When a Hg dopant on a Zn site in Sc$_{3}$Cu$_{2}$Zn$_{3}$ in P$\bar{6}$2m (1 of 9 replaced) is calculated with DFT-PBEsol, the substitution energy is -0.31 eV. When the neutral O interstitial in Ti$_{9}$VSi$_{6}$ in P312 (calculated in a cell of 32 atoms) is calculated with r2SCAN+rVV10, the electronic DOS in a window of about ±0.4 eV centered on the Fermi energy is 0.586 states/eV per atom. We ran DFT (r2SCAN) on a RbICl(100) slab in P$\bar{1}$ (9.1 Å thick layer) and found that its EA is 3.40 eV. We ran vdW-DF-cx on a neutral H vacancy defect in InHS in P$\bar{1}$ (calculated in a cell of 24 atoms) and found that its calculated largest gap near E$_{F}$ is 1.055 eV and its calculated occupied-unoccupied gap is 1.055 eV. When Pt substituting for Ir in IrAl3 in P63/mmc (25% Pt) is calculated with hybrid DFT (HSE06), the electronic DOS in a window of about ±0.4 eV centered on the Fermi energy is 0.137 states/eV per atom. When AlSn$_{4}$ in Ccce is calculated with DFT (r2SCAN) (remark: doubtful: it includes the strain energy of another functional's geometry), the ΔH$_{f}$ is 0.20 eV atom⁻¹. When a Zr$_{4}$RhGe(100) slab in I422 (6.5 Å thick layer) is calculated with SevenNet-0 (machine-learned potential), the surface energy is 1.93 J m⁻². We ran DFT (r2SCAN) on an alpha-rhombohedral B(10$\bar{1}$1) slab (4.0 Å thick layer) and found that its EA is 5.10 eV.